DFT results

Within r²SCAN, Pd$_{8}$BiTe$_{2}$ [C2/m, #12] is found to have a ΔH$_{f}$ of -0.3 eV/atom. Within r²SCAN, francisite-type YCu$_{3}$O$_{2}$(SeO$_{3}$)$_{2}$Cl is found to have a ΔH$_{f}$ of -1.4 eV/atom. Within r2SCAN+rVV10, Y$_{4}$SbTe$_{7}$ [P$\bar{4}$m2, #115] is found to have a ΔH$_{f}$ of -1.4 eV/atom. CsThSe2F [P21/m] was studied in r2SCAN+rVV10, where its ΔH$_{f}$ equals -2.5 eV/atom. Y$_{2}$MgPt$_{3}$Ga$_{4}$ [P$\bar{4}$m2, #115] was studied in r²SCAN, where its ΔH$_{f}$ equals -0.9 eV/atom. K$_{2}$LaBiS$_{4}$ [P2/m, #10] was studied in r2SCAN+rVV10, where its ΔH$_{f}$ equals -1.6 eV/atom. Ba$_{4}$PSe$_{2}$Br [P2/m, #10] was studied in r2SCAN+rVV10, where its ΔH$_{f}$ equals -2.1 eV/atom. Within r²SCAN, Ca$_{3}$Ni$_{6}$PdB$_{2}$ [R$\bar{3}$m, #166] is found to have a ΔH$_{f}$ of -0.4 eV/atom. Within r2SCAN+rVV10, Ca$_{5}$Bi$_{2}$Sb$_{2}$ [Cmce, #64] is found to have a ΔH$_{f}$ of -1.1 eV/atom. Sc$_{6}$Mg$_{2}$Al [P$\bar{3}$m1, #164] was studied in r²SCAN, where its ΔH$_{f}$ equals 0.0 eV/atom. Within r²SCAN, SrWMnP2 [I-4m2] is found to have a ΔH$_{f}$ of -0.7 eV/atom. Within r²SCAN, NbMnPd4 [C2/m] is found to have a ΔH$_{f}$ of -0.4 eV/atom. Within r2SCAN+rVV10, Cs2 Sc2 Te6 U1 [C2/m, monoclinic] is found to have a ΔH$_{f}$ of -1.4 eV/atom. Within r2SCAN+rVV10, ZnCl$_{6}$ [P$\bar{1}$, #2] is found to have a ΔH$_{f}$ of -0.7 eV/atom. Within r2SCAN+U, RbNpF$_{5}$ [C2/c, #15] is found to have a ΔH$_{f}$ of -3.7 eV/atom. Mg8Ni2Ir [C2/m] was studied in r²SCAN, where its ΔH$_{f}$ equals -0.1 eV/atom.